Computed values

[DFT-r2SCAN] V5CrRu4 [P4/mmm]: formation energy = -0.28 eV/atom
[DFT (LDA)] Ni2WTiSi2 [P21/m, No. 11] (remark: doubtful: it includes the strain energy of another functional's geometry): formation energy = -0.68 eV/atom
[DFT (LDA)] Ge2SSe, sheet: formation energy = -0.16 eV/atom
[PBEsol+D3(BJ)] Al2TeSe [P-6m2, No. 187] (remark: doubtful: it includes the strain energy of another functional's geometry): formation energy = -0.36 eV/atom